Computed values

AsIn2Li2Sb3Sn2 (Fmm2, orthorhombic) (at the lattice parameters of Li2Ag2Sn2Sb3As) was studied in GGA-PBE, where its mean nearest-neighbour distance equals 2.744 angstrom and its average nearest-neighbor distance at the 6-coordinate In site equals 2.994 angstrom.

Within GGA-PBEsol, M'-O4TaY (+3% biaxial strain in (100), no Poisson relaxation) is found to have a mean nearest-neighbour distance of 1.996 angstrom, a shortest O–X distance (X in the first shell) of 1.887 angstrom and a maximum first-shell O–neighbour separation r_max of 2.013 angstrom.

AlP (F-43m, cubic) (at the lattice parameters of AlAs) was studied in GGA-PBEsol, where its mean nearest-neighbour distance equals 2.457 angstrom and its average nearest-neighbor distance at the 4-coordinate P site equals 2.457 angstrom.

Ge3N8Si2Sn (Pm, monoclinic) (+3% [010]/[001] shear strain) was studied in GGA-PBE, where its mean nearest-neighbour distance equals 1.808 angstrom, its shortest Sn–X distance (X in the first shell) equals 1.970 angstrom and its maximum first-shell Sn–neighbour separation r_max equals 2.029 angstrom.

Within GGA-PBE, an atomically thin sheet of Cl2Co (+1% uniaxial strain along the shortest lattice vector) is found to have a mean nearest-neighbour distance of 2.434 angstrom, a thickness t measured between outermost atomic centres of 2.646 angstrom, a shortest Cl–X distance (X in the first shell) of 2.434 angstrom, a maximum first-shell Cl–neighbour separation r_max of 2.449 angstrom and an in-plane strain perpendicular to the loading direction of -0.484 %.

Within GGA-PBEsol, Cu2S4SnZn (I-42m, tetragonal) (+2.25% biaxial strain in (110), no Poisson relaxation) is found to have a mean nearest-neighbour distance of 2.334 angstrom, a shortest Zn–X distance (X in the first shell) of 2.366 angstrom and a maximum first-shell Zn–neighbour separation r_max of 2.380 angstrom.

Within GGA-PBE, CaCoO2 (P4/mmm, tetragonal) (uniaxial strain ∥ [100]: +1.6%, transverse dimensions constant) is found to have a mean nearest-neighbour distance of 2.065 angstrom, a shortest Ca–X distance (X in the first shell) of 2.502 angstrom and a maximum first-shell Ca–neighbour separation r_max of 2.526 angstrom.

Within GGA-PBE, ordered In0.75Ga0.25Te (I422, tetragonal) (+4.5% biaxial strain in (001), no Poisson relaxation) is found to have a mean nearest-neighbour distance of 3.041 angstrom, a shortest In–X distance (X in the first shell) of 2.860 angstrom and a maximum first-shell In–neighbour separation r_max of 3.710 angstrom.